DFT results

Task: estimate the r2SCAN meta-GGA result for the calcium magnesium manganese nitride CaMgMnN2 (space group P3m1).
Answer: net spin moment 0.0 Bohr magnetons per atom

Q: What does r²SCAN+U give for MnGeBO5 (space group P21/m)?
A: The net spin moment is 0.0 Bohr magnetons per atom.

Task: estimate the r²SCAN+rVV10 result for ordered Cs0.5Na0.5Au (space group R-3m).
Answer: net spin moment 0.0 Bohr magnetons per atom

Q: What does r²SCAN+rVV10 give for the lithium calcium silicide LiCaSi2 (space group Pnma)?
A: The net spin moment is 0.0 Bohr magnetons per atom.

Task: estimate the r²SCAN+U result for the calcium copper technetium oxide CaCu3Tc4O12 (space group Im-3) (remark: the magnetic order is undecided).
Answer: net spin moment 0.0 Bohr magnetons per atom

Task: estimate the r²SCAN+U result for the calcium cobalt iron oxide Ca3Co3Fe2O12 (space group Ia-3d).
Answer: net spin moment 0.2 Bohr magnetons per atom

Task: estimate the HSE06+D3 result for the mercury ruthenium oxide Hg2Ru2O7 (space group Fd-3m).
Answer: net spin moment 0.0 Bohr magnetons per atom

Task: estimate the r²SCAN+rVV10 result for the silver gallium arsenide AgGa2As (space group P4/mmm).
Answer: net spin moment 0.0 Bohr magnetons per atom

Task: estimate the r²SCAN+rVV10 result for Mg2HgO3 (space group C2/m).
Answer: net spin moment 0.0 Bohr magnetons per atom

Task: estimate the r2SCAN meta-GGA result for the cobalt nickel aluminum silicide Co3NiAlSi3 (space group R3).
Answer: net spin moment 0.0 Bohr magnetons per atom

Q: What does r2SCAN meta-GGA give for the aluminum rhodium selenide Al2RhSe5 (space group C2/m)?
A: The net spin moment is 0.0 Bohr magnetons per atom.

Q: What does r2SCAN meta-GGA give for WMoN4 (space group F-43m)?
A: The net spin moment is 0.0 Bohr magnetons per atom.

Task: estimate the r2SCAN meta-GGA result for Al2HfN3 (space group Cmc21).
Answer: net spin moment 0.0 Bohr magnetons per atom

Task: estimate the r²SCAN+U result for Cr2WO6 (space group Pbcn).
Answer: net spin moment 0.0 Bohr magnetons per atom

Task: estimate the r²SCAN+rVV10 result for Sb2B4O8(C2O4) (space group P21/c).
Answer: net spin moment 0.0 Bohr magnetons per atom

Q: What does r²SCAN+rVV10 give for the hafnium tantalum molybdenum selenide HfTaMoSe6 (space group Pm)?
A: The net spin moment is 0.0 Bohr magnetons per atom.